- GaN (gallium nitride), nearest-neighbor Fe_Ga–P_N pair, charge 0, spin 5/2, about C3v symmetry, nucleus: Ga with 4 N at 1.96 to 1.97 Å, 5.54 Å from the atom with the most spin: PBEsol on HSE06 geometries (remark: the isotropic part lacks core polarization) isotropic hf interaction constant a of ⁶⁹Ga -2.83 MHz, anisotropic part (A∥ − a_iso)/2 of the ⁶⁹Ga hyperfine interaction 0.17 MHz
- beta-gallium oxide, S_O, charge +1, spin 1/2, on the O site with 3 Ga at a mean 1.91 Å, about C1 symmetry, nucleus: Ga with 6 O at 1.92 to 2.06 Å, 3.25 Å from the atom with the most spin: HSE06 hybrid DFT (remark: this charge is never the stable one; the isotropic part lacks core polarization) isotropic hf interaction constant a of ⁶⁹Ga -23.1 MHz, anisotropic part (A∥ − a_iso)/2 of the ⁶⁹Ga hyperfine interaction -0.37 MHz
- θ-Al2O3 (space group C2/m), Ga on Al's site next to Mg on Al's site, charge +1, spin 1, on the Al site with 4 O at a mean 1.77 Å and the Al site with 6 O at a mean 1.93 Å, about C1 symmetry, nucleus: Ga with 4 O at 1.81 to 1.85 Å, part of the defect, 4.24 Å from the atom with the most spin: PBEsol on HSE06 geometries (remark: the isotropic part lacks core polarization) isotropic hf interaction constant a of ⁶⁹Ga -3.86 MHz, anisotropic part (A∥ − a_iso)/2 of the ⁶⁹Ga hyperfine interaction 0.14 MHz
- GaAs (gallium arsenide), substitutional vanadium impurity at the gallium site, charge -1, spin 3/2, about C3v symmetry, nucleus: Ga with 4 As at 2.44 to 2.47 Å, 3.98 Å from the atom with the most spin, mean of 6 alike: r²SCAN on HSE06 geometries (remark: the isotropic part lacks core polarization; in a test radical the isotropic part was over 25% off the all-electron value) isotropic hf interaction constant a of ⁶⁹Ga 39.6 MHz, anisotropic part (A∥ − a_iso)/2 of the ⁶⁹Ga hyperfine interaction 0.87 MHz